* hydroxylated α-cristobalite SiO<sub>2</sub>(101) (single silanols, 4.9 OH/nm²), those unreacted O-H bonds that were held in place (5 per cell) around the step O-HfCl2(OH)* + H2O → O-HfCl(OH)2* + HCl (earlier: HfCl4 binds at O-H and loses Cl as HCl, then H2O replaces the grafted group's Cl with OH, releasing HCl), cell covering 1.6 square nanometres: finite-field PBEsol (remark: not checked against measurements; the product may have lower forms; each bond is taken as a local mode) total infrared stretching intensity after the reaction step, polarised perpendicular to the surface 221 km/mol
* gaseous MnOBr, name: bromooxomanganese: binary-encounter-Bethe (BEB) theory on G0W0 levels//ωB97X-D3(BJ) (remark: not checked against measurements; spin-contaminated) Maxwellian EII rate coefficient at kT_e = 2 eV 2.4e-16 m³/s, Maxwellian EII rate coefficient at kT_e = 3 eV 2.1e-15 m³/s, Maxwellian EII rate coefficient at kT_e = 5 eV 1.3e-14 m³/s, Maxwellian EII rate coefficient at kT_e = 10 eV 6.7e-14 m³/s
* adsorbate-free Ru(0001), C atom (in C7H9Ru; bonded to H, 2 C and Ru; one of 4 alike) of the adsorbed product of the step Ru(EtCp)2 → Ru(EtCp)* + EtCp*, coverage 0.99 × 10¹⁴ cm⁻²: r²SCAN ΔSCF on r²SCAN+rVV10 geometries (remark: not checked against measurements; the product may have lower forms) core-level C 1s binding-energy shift (relative to C bonded to H, 2 C and Ru in gaseous Ru(EtCp)2, the lower in binding energy of 2 such, after adding the adsorbate-free surface's work function) -0.33 eV, initial-state part of the C 1s shift (relative to C bonded to H, 2 C and Ru in gaseous Ru(EtCp)2, the lower in binding energy of 2 such, after adding the adsorbate-free surface's work function) 1.76 eV, final-state (screening) part of the C 1s shift (relative to C bonded to H, 2 C and Ru in gaseous Ru(EtCp)2, the lower in binding energy of 2 such, after adding the adsorbate-free surface's work function) -2.09 eV
* the gas-phase dissociation IrF(CO)3 → Ir(CO)3 + F: CCSD(T)//ωB97X-D3(BJ) (remark: not checked against measurements) energy required to break the bond at T = 0 K 4.73 eV
* rock-salt magnesia, complex of a Mg vacancy and N incorporated on the O sublattice (V<sub>Mg</sub>–N<sub>O</sub>), charge +1, spin 1, about Cs symmetry, nucleus: Mg with 5 O at 1.94 to 2.16 Å and 1 N at 2.17 Å, 2.17 Å from the atom with the most spin: DD-PBE0 on HSE06 geometries (remark: the isotropic part lacks core polarization) ²⁵Mg isotropic hyperfine coupling constant 1.25 MHz, ²⁵Mg axial hyperfine parameter b (A∥ = a + 2b) -0.52 MHz
* a-InGaZnO (In:Ga:Zn = 1:2:1), O atom (bonded to 1 In, 1 Ga and 1 Zn at 1.81 to 2.12 Å), undefected host, quenched structure no. 5: r²SCAN with semicore states (remark: such values missed their lab check; a learned potential made the glass) C_Q(¹⁷O) 3.98 MHz
* second transition state in the aqueous cleavage of the Ge-O bond of Ge(OH)3-OSiH3 (a cluster model of SiGe's oxide) by OH⁻, 2 further explicit waters, etchant at 1 mol/L, associative path; at this point: Ge-O breaks: ωB97M-V/SMD//B3LYP-D4 Wiberg index of the scissile Ge–O bond to the leaving group 0.14, q<sub>IAO</sub>(central Ge) 1.74 e, IAO charge q(O) of the leaving atom -1.05 e
* unmodified AlN (10-10) surface, ordered monolayer of the carboxylic acid C13H26O2 (R-COOH → RCOO* + H*, R = dodecyl, H* on a surface anion), 4.32 molecules per square nanometre, with 2 in the computational cell: rev-vdW-DF2 (remark: not checked against measurements) monolayer formation energy per molecule from the uncoated substrate and the vapor (negative values favorable) -4.87 eV, ΔE<sub>rxn</sub> per unit area (vs uncoated surface + gas, negative if exothermic) -21.1 eV/nm²
* β-Si<sub>3</sub>N<sub>4</sub>(0001) with surface densities of 6.0 nm⁻² for OH and 6.0 nm⁻² for NH, band of the O-H stretch of hydrogen-bonded OH bonded to Si (3 modes per cell) at the reacting site before the step O-H* + HfCl4 → O-HfCl3* + HCl, cell covering 1.5 square nanometres: rev-vdW-DF2 (remark: such values missed their lab check in r2SCAN+rVV10) intensity-weighted mean harmonic frequency 3443 cm⁻¹
* 2H-WS<sub>2</sub> (P63/mmc) substitutionally doped with selenium to 3.7×10²⁰ cm⁻³ (1% of the sulfur sites), non-SOC calculation, bulk layered phase, ordered array of charge-neutral dopants, undoped lattice constants from r2SCAN+rVV10: r²SCAN on r²SCAN+rVV10 geometries (remark: not checked against measurements) zone-folding-corrected conduction-band group velocity relative to the undoped band's, at the Fermi level that one electron per dopant would give 1.01, unfolded conduction band (CB) weight at the Fermi level for an electron density equal to the dopant density 100 %, Se character of the conduction band at the Fermi level corresponding to one electron per dopant 0.4 %, projected weight of the undoped conduction band on the atom to be replaced, at the level one electron per dopant would reach 0.3 %
* reaction Mo((CH3)3CN)2(N(CH3)2)2* → Mo((CH3)3CN)2(CH3NCH2)(N(CH3)2)* + H* on Mo/Si-terminated tetragonal MoSi2(110): rev-vdW-DF2 (remark: this method missed its lab check) E<sub>TS</sub> − E<sub>IS</sub>, with the adsorbed reactant as initial state 0.38 eV, E<sub>a</sub>,app (from the gas-phase reactant) -2.81 eV
* 4H-SiC (P63mc), Mg on Si's site next to Si on C's site, on the quasi-cubic site of C and the quasi-cubic site of Si, net spin 1 μB at charge -1 and 0 μB at charge -2: HSE06 (remark: the pair isn't bound at some charges; such values missed their lab check) Franck–Condon relaxation energy in charge state -1 after a vertical transition from charge state -2 0.33 eV, Huang-Rhys parameter for charge state -1, from the relaxed geometry of charge state -2 5.0, ħω_eff, charge state q = -1, along the -1/-2 configuration coordinate 55 meV, Franck–Condon relaxation energy in charge state -2 after a vertical transition from charge state -1 0.33 eV, Huang-Rhys parameter for charge state -2, from the relaxed geometry of charge state -1 5.0, ħω_eff, charge state q = -2, along the -1/-2 configuration coordinate 57 meV
* Y segregated at the Σ9 (221)[1-10] symmetric tilt grain boundary in bcc Mo, 0.89 nm² per solute atom: r2SCAN (remark: not checked against measurements) segregation energy to the free surface, referenced to a substitutional solute in bulk Mo, without solute migration to another surface site after cleavage (negative favours segregation) -2.99 eV
* H_i in a-In-Si-O (In:Si = 14:1), averaged over sites: HSE06 + transition-state theory with r²SCAN prefactors (remark: a learned potential made the glass; not checked against measurements) log10 of the intersite proton jump rate in Hz at 100 °C, lowest-barrier hop between O sites, charge state +1 5.9, log10 of the intersite proton jump rate in Hz at 250 °C, lowest-barrier hop between O sites, charge state +1 7.9, log10 of the intersite proton jump rate in Hz at 400 °C, lowest-barrier hop between O sites, charge state +1 9.0
* monoclinic hafnium dioxide, Br incorporated on the O sublattice (Br<sub>O</sub>), charge 0, spin 1/2, on the O site with 3 Hf at a mean 2.08 Å, about C1 symmetry, nucleus: O with 4 Hf at 2.12 to 2.21 Å, 2.12 Å from the atom with the most spin: r²SCAN on HSE06 geometries (remark: in a test radical the isotropic part was over 25% off the all-electron value) a<sub>iso</sub>(¹⁷O) -2.96 MHz, A<sub>dip</sub>(¹⁷O) (A∥ = A<sub>iso</sub> + 2A_dip) -2.94 MHz
* amorphous Si<sub>2</sub>N<sub>2</sub>O surface bearing 1.7 NH<sub>2</sub> groups, 3.4 OH groups and 3.4 NH groups per square nanometer, etch step (*O)Si(OH)3 + H2O(g) → *OH + Si(OH)4(g) (H2O breaking the last Si-O back bond, with a neighbouring group of the surface as the proton's relay; once the site has reacted with 2 H2O), reacting Si initially has O nearest neighbors at 1.62, 1.62, 1.63 and 1.63 Å and loses its bond to the one at 1.62 Å, 1.18 nm² cell: rev-vdW-DF2//r²SCAN+rVV10 (remark: not checked against measurements; one patch of a glass that a learned potential made; one site of one small amorphous model; the surface is metastable, as it has a lower form) pre-reaction adsorption energy (negative = favorable) -0.47 eV, reaction energy from separated reactants to separated products at the most favorable site found 0.83 eV
* Pd<sub>2</sub>Al<sub>3</sub> (P-3m1), freestanding [0001]-oriented nanowire, 0.97 nm in diameter,, Al<sub>14</sub>Pd<sub>10</sub> per period, 24 atoms in total: PBEsol + non-self-consistent spin-orbit coupling on rescaled r²SCAN geometries Fermi-level DOS per atom 0.467 states/(eV atom)
* cobalt aluminide (Pm-3m), under [211] uniaxial tensile stress: r2SCAN (remark: run without spin, though a magnetic state lies lower at the highest stress) energy relative to the unstrained structure at 15% tensile strain 171.8 meV per atom, energy relative to the unstrained structure at 17.5% tensile strain 216.3 meV per atom, energy relative to the unstrained structure at 20% tensile strain 260.9 meV per atom, energy relative to the unstrained structure at 22.5% tensile strain 304.1 meV per atom
* alpha-Al2O3 (R-3c), C on O's site next to interstitial H, net spin 0 μB at charge +3 and 1 μB at charge +2, in a metastable form at charge +2: DD-r²SCAN (remark: it has rearranged away from the named sites; one charge is never the lowest (negative U); such values missed their lab check) E<sub>em</sub> for electron capture at q = +3 (vertical, if radiative) 2.02 eV, vertical photoionization energy for electron emission from charge state +2 9.70 eV, vertical emission energy for recombination of a valence band hole with the defect in charge state +2 0.45 eV, vertical hole photoionization energy of the defect in charge state +3 8.13 eV
* reaction Rh(C2H4)2(acac)* → Rh(C2H4)(acac)* + C2H4* on Rh(111) precovered with 10.2 Si per nm², 1.57 nm² cell, acac: acetylacetonate: optB88-vdW//rev-vdW-DF2 (remark: the same calculation in rev-vdW-DF2 missed its lab check on clean surfaces' barriers; no saddle was found on the path; further bonds break past the saddle) highest energy on the proposed pathway, relative to the vapour-phase reactant -3.23 eV
* HfO<sub>2</sub>:La,V (3.12 and 3.12 cat%, respectively) in the monoclinic P21/c phase, σ = 0, single SQS configuration, Hf<sub>30</sub>LaVO<sub>64</sub>: r²SCAN+rVV10 direction-averaged clamped-strain static permittivity 19.7, smallest principal component of the clamped static dielectric tensor 15.4, middle eigenvalue of the static dielectric tensor at fixed strain 21.1, largest principal static dielectric constant at fixed strain 22.7
* amorphous Ga-Zn oxide (Ga:Zn = 5:1), Ga atom (bonded to 5 O at 1.85 to 1.99 Å), defect-free, quenched sample 7: r²SCAN with semicore states (remark: such values missed their lab check; a learned potential made the glass) gallium-71 quadrupolar coupling C_Q 11.4 MHz
* zinc-blende gallium(III) phosphide (F-43m), P vacancy (V<sub>P</sub>), total magnetic moment 0 μB for q = -1 and 1 μB for q = -2: r2SCAN (remark: one charge is never the lowest (negative U); this method missed its lab check) (-/2-) double acceptor level above the valence band 1.74 eV, (-/2-) double acceptor level below the conduction band 0.11 eV
* 2nd intermediate of Si-N scission in SiCN wet etching (etchant H<sub>3</sub>PO<sub>4</sub>, water solvent, cluster model SiF<sub>3</sub>-NHSi(CH<sub>3</sub>)<sub>3</sub>), 3 further explicit waters, etchant at 1 mol/L, associative path; at this point: adduct: ωB97M-V/SMD//B3LYP-D4 Wiberg index of the scissile Si–N bond to the leaving group 0.50, q<sub>IAO</sub>(central Si) 2.01 e, IAO charge q(N) of the leaving atom -0.93 e, Wiberg bond index of the newly formed Si–O bond 0.65